Calculated properties

## SrSnS$_2$ (Pmc2$_1$)
r2SCAN with spin–orbit coupling results
magnitude of the valence-band spin splitting: 12 meV
linear-in-k valence-band spin-splitting parameter: 0.34 eV Å
energy separation of the spin-split conduction bands: 31 meV
conduction-band spin-splitting constant α: 0.99 eV Å

## KBH4 (P42/nmc)
r2SCAN with spin–orbit coupling results
magnitude of the valence-band spin splitting: 0.00 meV
linear-in-k valence-band spin-splitting parameter: 0.00 eV Å
energy separation of the spin-split conduction bands: 0.00 meV
conduction-band spin-splitting constant α: 0.00 eV Å

## KGeBrF2 (P21/m)
r2SCAN with spin–orbit coupling results
magnitude of the valence-band spin splitting: 0.00 meV
linear-in-k valence-band spin-splitting parameter: 0.00 eV Å
energy separation of the spin-split conduction bands: 0.00 meV
conduction-band spin-splitting constant α: 0.00 eV Å

## MgGaAs (C2)
r2SCAN with spin–orbit coupling results
magnitude of the valence-band spin splitting: 12 meV
energy separation of the spin-split conduction bands: 0.00 meV
conduction-band spin-splitting constant α: 0.08 eV Å